First-principles data

| Crystal | Space group | Case | Method | Remark | Result |
|---|---|---|---|---|---|
| Cd6S5Se | Cm, No. 8 | - | r2SCAN | - | unit cell dimension a 15.46 Å; unit cell dimension b 4.197 Å; lattice parameter c 9.971 Å; density 4.859 g/cm³; nearest-neighbor distance averaged over all atoms 2.554 Å; β angle of the conventional unit cell 105.2 degrees |
| manganese antimonate | P-31m, No. 162 | (11-20)-oriented surface, t_film = 5.2 Å | LDA+U | doubtful: the cell's symmetry or starting geometry may have kept it from a lower structure | largest local magnetic moment (spin contribution) 3.053 Bohr magnetons |
| TiCo2NiSi2 | Pmn21, No. 31 | (100)-oriented surface, t_film = 5.4 Å | HISS | - | workfunction 4.62 eV |
| HfV2Ga4 | I4/mmm, No. 139 | (101)-oriented surface, t_film = 4.0 Å | r2SCAN | - | workfunction 4.67 eV |
| yttrium oxide | - | (001)-oriented film, ≈13-Å-thick layer | v2-sregTM | - | valence band maximum below the vacuum level 4.10 eV |
| Ti3FeIr2 | P4/mmm, No. 123 | - | LDA | - | mean density of states in a window of roughly ±0.4 eV centred on E_F 0.855 states/eV per atom |
| InB4Sb5 | Cm, No. 8 | neutral B-site vacancy (site 2 of 2), periodic cell with 30 atoms | PBEsol | - | average displacement of first-nearest-neighbor atoms away from the defect site -0.102 Å; largest host-atom relaxation distance 0.264 Å |
| HfTe | I41md, No. 109 | - | HSE06 | - | computed band-gap energy 0.00 eV |
| HgZn4Se2Te3 | R3m, No. 160 | (11-20)-oriented surface, t_film = 6.3 Å | AM05 | - | E_vac − E_CBM 3.41 eV |
| orthorhombic copper germanate | Pmma, No. 51 | substitutional H on the O site (3-fold site), 1 out of 18 | r2SCAN+rVV10 | not the ground state | total magnetic moment per cell 5 Bohr magnetons; largest local magnetic moment (spin contribution) 0.713 Bohr magnetons |
| Co23B6 | Fm-3m, No. 225 | substitutional Si on the Co site (next to 3 B), 1 out of 23 | r2SCAN | - | substitutional energy 0.02 eV |
| Si11C | P-4m2, No. 115 | - | LDA | - | mean density of states in a window of roughly ±0.4 eV centred on E_F 0.060 states/eV per atom |
| ZrCoGe | P4/nmm, No. 129 | - | vdW-DF2 | - | min. optical phonon freq. at Γ (imag. as negative) 99.44 cm-1 |
| ScRhCuSi2 | I-4m2, No. 119 | (100)-oriented surface, t_film = 3.8 Å | r2SCAN | - | surface energy σ 1.74 J m-2 |
| RhPt3Sb8 | R-3 | neutral Pt vacancy, 24-atom cell | WC | - | mean density of states in a window of roughly ±0.4 eV centred on E_F 0.446 states/eV per atom |
| Hf2ZrSnS8 | Pm, No. 6 | - | r2SCAN+D3(BJ) | - | average interlayer distance d 5.894 Å |
| W2S3Se | P21/m, No. 11 | atomically thin sheet, layer number N = 1 | rev-vdW-DF2 | - | formation enthalpy -0.79 eV/atom |
| YCu4P2 | P42/mnm, No. 136 | (001)-oriented surface, t_film = 9.4 Å | PBEsol | - | workfunction 4.14 eV |
| americium(III) chloride | P63/m, No. 176 | - | HSE06 | - | magnetic moment per atom 1.50 μ_B/atom |
| Co6BGe2 | P-62m, No. 189 | - | PBEsol | - | mean density of states in a window of roughly ±0.4 eV centred on E_F 1.153 states/eV per atom; spin polarization near E_F -49.71 %; largest local magnetic moment (spin contribution) 1.016 Bohr magnetons |
| YRhAu2 | I-4m2 | (100) surface, 12.5 Å film | PBEsol | - | surface energy σ 1.52 J m-2 |
| GdNi4As2 | P42/mnm, No. 136 | (001)-oriented surface, t_film = 9.3 Å | HSE06 | - | magnetic moment per atom 1.41 μ_B/atom |
| Ni6Sn7Bi | Pm, No. 6 | - | r2SCAN | - | unit cell dimension a 5.237 Å; unit cell dimension b 4.081 Å; lattice parameter c 12.05 Å |
| TiTaMoRh | F-43m, No. 216 | - | PBEsol | without LO-TO splitting | ω_max(Γ) 246 cm-1 |